DFT results

compound, case, functional, remark, binding energy Eb of the molybdenum 3d5/2 level with respect to the Fermi energy after calibration to one experimental line [eV], Mo 3d5/2 CLS relative to the substrate component [eV], Mo 3d5/2 BE shift from the substrate line (initial-state part only) [eV], relaxation contribution to the Mo 3d5/2 chemical shift with respect to the substrate peak [eV]
pristine Mo(110), "surface Mo atom (bonded to 10 Mo, and to F of the adsorbate; level with the adsorbate-free surface's top heavy atom; one of 3 alike) beside adsorbed atomic F, at a coverage of 0.89/nm²", r2SCAN ΔSCF on r2SCAN+rVV10 geometries, "its lab check passed, but had no case like this", 227.82, -0.07, 0.12, -0.19